r2SCAN with independent particles and HSE06's gap, at 589 nm predicts that rhombohedral ZnGeP₂S₆ (R3) has a Δn at 589 nm (for hν < direct Eg) of 0.491 and a refractive index n at 589 nm (below the direct band gap) of 2.80.

r²SCAN gives GeSiO4 (R-3) a magnetic moment of 0.0 μ_B/atom.

r2SCAN+rVV10 predicts that tetragonal AgLiTe (P4/nmm) has a heat of formation of -0.6 eV atom⁻¹.

a calculation of effective masses (r2SCAN on HSE06+D3's structure, without spin-orbit coupling) predicts that monoclinic AlGeSe (P2/m) has a mh* along the lightest direction of 0.11 m_e, an effective hole mass mh* along the direction of largest mass of 49.02 m_e, a VB1–VB2 splitting at the VBM of 0.71 eV, a minimum energy separation to the next conduction band for states near the CBM of 0.49 eV and a smallest separation ΔE_min to the next band for near-edge hole states of 0.23 eV.

PBEsol, from the optical spectrum predicts that orthorhombic Au₉Sr₂ (Pmmm) (wavelength: 633, thickness: 10) has a ħω_p (Drude) of 4.90 eV.

r²SCAN gives trigonal Nb₂Ti (P3̄m1) a phonon-limited resistivity at 300 K along the most conductive direction (r2SCAN) of 40.75 uOhm cm, a resistivity ratio of the least conductive to the most conductive direction at the r2SCAN level of 1.62, a phonon-limited resistivity at 77 K from the Ziman formula (r2SCAN) of 9.19 uOhm cm, a r2SCAN relative temperature coefficient of the electron-phonon resistivity, d(ln ρ)/dT, at 300 K of 0.357 % per K, an electron transport lifetime τtr at 300 K (Drude model, r2SCAN) of 3.2 fs and an unscreened plasma frequency ωp from the r²SCAN functional of 5.27 eV.

linear response in PBEsol gives CaAl2Si2 (P-3m1) an electron-phonon interaction constant λ of 0.20.

r²SCAN predicts that orthorhombic MgTaO₅PF₂ (Cmce) (remark: without LO-TO splitting) has an ω_max(Γ) of 1141 cm⁻¹.